Q: What does PBEsol give for IrWO₅ [Amm2, No. 38]?
A: The bulk modulus B_0 is 225 GPa.

Task: estimate the r²SCAN+SOC result for a substitutional zirconium impurity at the hafnium site in HfNb₂C₂ [C2/m, No. 12] (1-in-7 replacement).
Answer: N(E) within ~0.4 eV of E_F 0.313 states/eV per atom

Task: estimate the HLE17 result for the (110) surface of Mg4Ag5Bi [P4/mmm] (7.1 Å film).
Answer: workfunction 4.39 eV

Task: estimate the PBEsol result for the (100) surface of SiSn [C2] (13.2 Å film, hydrogen-capped).
Answer: electron affinity (EA) 3.61 eV

Task: estimate the LDA result for a CdZnS₂(100) slab [P4̄m2, No. 115] (9.8 Å thick film).
Answer: electron affinity (EA) 4.09 eV

Q: What does HSE06 give for a Pt₂PdNi₃(112̄0) slab [P3m1, No. 156] (8.0 Å thick film) (remark: doubtful)?
A: The workfunction is 4.48 eV.

Task: estimate the HISS+SOC result for a SrAg₂S₂(0001) slab [P3̄m1, No. 164] (13.8 Å thick film).
Answer: calculated bandgap energy 2.31 eV

Task: estimate the PET-OMat-S (machine-learned potential) result for Fe₃PtPd₂ [Pmmm, No. 47] (remark: without LO-TO splitting).
Answer: ω_max(Γ) 255 cm⁻¹

Task: estimate the PBEsol result for a GdAg₂(101) slab [I4/mmm, No. 139] (13.7 Å thick film).
Answer: workfunction 4.10 eV

Task: estimate the PBEsol result for the (101) surface of PtAu4Cu5 [P4/mmm] (11.0 Å film).
Answer: specific surface energy 1.61 J/m²

Q: What does r²SCAN+rVV10 give for a substitutional bismuth impurity at the silicon site in Mg₂GeSiN₄ [Pmn2₁, No. 31] (1-in-4 replacement)?
A: The total spin magnetic moment of the cell is 1 Bohr magnetons and the maximum site-projected spin moment is 0.251 Bohr magnetons.

Q: What does HSE06 give for a NbAu₂Zn₃(101) slab [P4/mmm, No. 123] (5.5 Å thick film)?
A: The workfunction is 4.33 eV.

Q: What does HSE06 give for Ba₂Ni₂As₂N [P1̄, No. 2]?
A: The N(E) within ~0.4 eV of E_F is 0.440 states/eV per atom.

Task: estimate the HSEsol result for an In₂GaP₂As(100) slab [I4̄m2, No. 119] (8.2 Å thick film).
Answer: electron affinity (EA) 3.83 eV

Task: estimate the HSE06 result for cubic titanium trialuminide.
Answer: N(E) within ~0.2 eV of E_F 0.472 states/eV per atom and ⟨v_F⟩ 6.018 10⁵ m/s

Q: What does r²SCAN+SOC give for HfW₃C₄ [C2/m, No. 12]?
A: The N(E) within ~0.2 eV of E_F is 0.322 states/eV per atom.